[r2SCAN+DMFT at 600 K with U = 5.3 eV, J = 0.66 eV and a fixed double counting, paramagnetic] CaFe3Ge6La2Ru3 (No. 119), u: 5.3, j: 0.66, double counting: fixed, bands: r2scan, kelvin: 600: paramagnetic DMFT band gap = 0.0 eV, largest long-lived local moment along one axis in paramagnetic DMFT = 1.09 μ_B, largest single-axis instantaneous local moment from dynamical mean-field theory = 1.98 μ_B
[r2SCAN+rVV10] Mg3NiSb (P21/m): average volume per atom = 20.4 Å³ per atom